Calculated properties

Calculations on ordered BiSbSe$_{0.5}$S$_{0.5}$Te$_2$ (space group Cm) with GGA-PBEsol yield an energy of mixing from BiSbSeTe2 and BiSbSTe2 in the Cm structure of 0.412 meV/atom.
Calculations on TiIrO$_4$ (space group Cmmm) with GGA-PBEsol yield a lattice constant a of 6.410 Å, a lattice constant b of 6.449 Å, a lattice constant c of 3.059 Å, a density of 7.985 g/cm³, a mean distance to the nearest neighbour of 1.969 Å and a shortest distance between two atoms of 1.967 Å.